InGa5S6 (space group P3m1), Pb substituting for In, 1 in 4
functional: MS-B86bl
remark: doubtful: the moment doesn't fit the electron count, so bands are partly filled on this k-mesh
total spin moment ms of the cell: 0.556 Bohr magnetons
largest on-site spin moment: 0.124 Bohr magnetons

Y3Ag3SnSe8 (space group R-3m), neutral yttrium-on-silver antisite defect (Y_Ag), 30-atom supercell, referenced to the pure elements
functional: PET-OMat-S+D3(BJ) (machine-learned potential)
formation energy E_f: -4.6 eV

TaCoNiSi3 (space group R3m), (11-20) surface, 5.8 Å film
functional: SOGGA
work function φ: 4.5 eV

Mg3Rh3In (space group R-3m), neutral interstitial indium (In_i), 28-atom supercell, referenced to the pure elements
functional: r²SCAN
formation energy E_f: -0.8 eV

tetragonal WO3 (space group P4/ncc), erbium atom occupying a tungsten lattice site (Er_W), with 25% erbium
functional: r²SCAN
theoretical energy separation between the highest filled and lowest empty states: 0.000 eV

Ta3Nb5As3P5 (space group P1), Ge substituting for P (next to 6 Nb), 1 in 10
functional: PBEsol
substitution energy E_sub: 1.8 eV

(001) SrCaInN surface (space group Cmcm), film thickness 14.8 Å
functional: PBEsol
N(E) within ~0.2 eV of EF: 0.395 states/eV per atom

sodalite-type Ca4Al6O13, iron atom occupying an aluminum lattice site (Fe_Al), site fraction 1/12
functional: r²SCAN+rVV10
substitution energy E_sub: 4.6 eV

Ag4CuIn3 (space group P3m1)
functional: HISS
N(E) within ~0.4 eV of EF: 0.238 states/eV per atom

YPtPdIn, (110)-oriented slab, ~12 Å thick
functional: r²SCAN
work function φ: 3.6 eV

RaWF6 (space group R-3m), neutral lithium interstitial (Li_i), 24-atom simulation cell
functional: HSE06
theoretical largest energy gap near the Fermi level: 5.558 eV
theoretical energy separation between the highest filled and lowest empty states: 0.000 eV

Na2Nb2Se3S (space group P3m1), neutral hydrogen interstitial (H_i), 32-atom supercell, referenced to the pure elements
functional: HSE06
remark: doubtful: it includes the strain energy of another functional's geometry
formation energy E_f: 0.9 eV

wurtz-stannite Cu2CdSnS4, phosphorus atom occupying a sulfur lattice site (P_S) (site 2 of 3), with 12.5% phosphorus
functional: r²SCAN+rVV10
theoretical largest energy gap near the Fermi level: 0.318 eV
theoretical energy separation between the highest filled and lowest empty states: 0.000 eV
experimental value: undoped Cu2CdSnS4 (stannite, I-42m): band gap = 1.29 eV (direct)

BaMgAg2In (space group I-4m2), (100) surface, 4.5 Å film
functional: HSE06
remark: doubtful
N(E) within ~0.2 eV of EF: 0.347 states/eV per atom

Cs2KIrO6 (space group Fm-3m), Cl substituting for O, 1 in 24
functional: HSE06
remark: doubtful: the cells may be in different spin or electronic states, so their differences needn't come from the stated change
theoretical largest energy gap near the Fermi level: 1.118 eV
theoretical energy separation between the highest filled and lowest empty states: 1.118 eV

NiCuZnAl (space group P4mm), tin atom occupying an aluminum lattice site (Sn_Al), site fraction 1/8
functional: MS1
remark: doubtful: it includes the strain energy of another functional's geometry
substitution energy E_sub: 1.4 eV

ordered Mg0.375Zn0.625O (space group R3m), antimony atom occupying a magnesium lattice site (Sb_Mg) (site 3 of 3), site fraction 1/9
functional: LDA
remark: doubtful: it includes the strain energy of another functional's geometry
substitution energy E_sub: 5.9 eV

(11-20) MgHf2C surface (space group R3m), film thickness 9.8 Å
functional: r²SCAN
average nearest-neighbor distance ⟨dNN⟩: 2.394 angstrom
vertical distance between the film's topmost and bottommost nuclei: 8.156 angstrom
shortest nearest-neighbor distance: 2.097 angstrom

ZrPtSe2Te2 (space group Cm), free-standing 2D crystal, 1-layer-thick film
functional: HSE06+D3(BJ)
remark: doubtful
electron affinity (EA): 4.5 eV

ordered AlP0.5As0.5 (space group R-3m)
functional: r²SCAN+SOC
N(E) within ~0.4 eV of EF: 0.276 states/eV per atom

(010) Co5PdNi6 surface (space group Cmmm), film thickness 10.4 Å
functional: r²SCAN
N(E) within ~0.2 eV of EF: 0.885 states/eV per atom
spin polarisation near the Fermi level: -69.81 %
largest on-site spin moment: 2.157 Bohr magnetons

Mg3ZnIn (space group C2/m)
functional: r²SCAN
N(E) within ~0.4 eV of EF: 0.360 states/eV per atom

ZnIn4Ga5 (space group P1), germanium atom occupying a gallium lattice site (Ge_Ga) (site 2 of 5), site fraction 1/15
functional: PBEsol
N(E) within ~0.4 eV of EF: 0.389 states/eV per atom

CaCu2Si (space group P63/mmc), (10-10) surface, 7.0 Å film
functional: r²SCAN+rVV10
theoretical band-gap energy: 0.0 eV